Calculated properties

formula & case & method & remark & result \\
\hline
Si36N22C28H54 model of a-SiCN:H at 39 at% H & reaction Si-H + HCl → Si-Cl + H2 of one molecule with one Si-H bond, at one 1.49 Å bond picked as typical, with the attacked Si bonded to 2 H and 2 C, and the leaving H to 1 Si, in the product & r2SCAN+rVV10 & the glass is a bond-switching model & net atomic charge on the attacked Si (Bader) 2.76 e; AIM charge on the chlorine atom from the reactant molecule -0.77 e \\
porous organosilicate glass (SiCOH) with two methyl groups to three Si (modelled as Si27C18O45H54) & reaction Si-CH3 + H2O → Si-OH + CH4 of one molecule with one Si-CH3 bond, at one 1.84 Å bond picked for a low transition state, with the attacked Si bonded to 3 O and 1 C, and the leaving C to 3 H and 1 Si at angles of 110°, 111° and 111° to the bond, in the product & r2SCAN+rVV10 & the glass is a bond-switching model & net atomic charge on the attacked Si (Bader) 3.26 e; AIM charge on the oxygen atom from the reactant molecule -1.45 e \\
organosilicate glass (SiCOH) with 25% of its bridges as Si-CH2-Si (Si32C16O48H32 model) & reaction Si-C + HCl → Si-Cl + H-C of one molecule with one Si-C bond, after the molecule has cleaved one typical 1.85 Å bond between the attacked Si center with 2 O and 2 C ligands and a leaving C connected to 2 H and 2 Si at 110, 110 and 111 degrees to that bond & r2SCAN+rVV10 & the glass is a bond-switching model & net atomic charge on the attacked Si (Bader) 3.06 e; net Bader charge on the departing C -0.80 e; AIM charge on the chlorine atom from the reactant molecule -0.76 e; net atomic charge of the transferred H from Bader analysis 0.08 e \\
hydrogenated amorphous silicon nitride (SiN:H) with 20% H (modelled as Si44N62H26) & reaction Si-H + HF → Si-F + H2 of one molecule with one Si-H bond, at one 1.48 Å bond picked for a low transition state, with the attacked Si bonded to H at 1.48, N at 1.69, N at 1.72 and N at 1.78 Å, and the leaving H to 1 Si, at the transition state & r2SCAN+rVV10 & the glass is a bond-switching model; other bonds change too & net atomic charge on the attacked Si (Bader) 3.04 e; net Bader charge on the departing H -0.48 e; AIM charge on the fluorine atom from the reactant molecule -0.79 e; net atomic charge of the transferred H from Bader analysis 0.42 e \\